DFT results

LaTeF (space group P4/nmm, no. 129) was studied in r2SCAN, where its hole conductivity effective mass (directional harmonic mean) equals 0.422 m_0, its G$_H$ equals 35.30 GPa, its VRH Young's modulus equals 90.92 GPa, its elastic modulus C$_{11}$ equals 114.8 GPa and its elastic modulus C$_{12}$ equals 55.88 GPa.